Simulation summary

At the r2SCAN level, Ag4CdSi2Te7 (space group C2, No. 5) (temperature: 300) shows a lattice thermal conductivity along c at 300 K by the Boltzmann equation in r2SCAN of 0.61 W/(m K).

At the r2SCAN level, ZrSn2O6 (space group P42/mnm, No. 136) (temperature: 300) shows a lattice thermal conductivity along c at 300 K by the Boltzmann equation in r2SCAN of 29.58 W/(m K).

According to r2SCAN, RhIr3S6 (space group P-1, No. 2) (temperature: 300) has a lattice thermal conductivity along c at 300 K by the Boltzmann equation in r2SCAN of 23.19 W/(m K).

At the r²SCAN+rVV10 level, Sc2O2Se (space group P-3m1, No. 164) (temperature: 300) shows a lattice thermal conductivity along c at 300 K by the Boltzmann equation in r2SCAN of 11.98 W/(m K).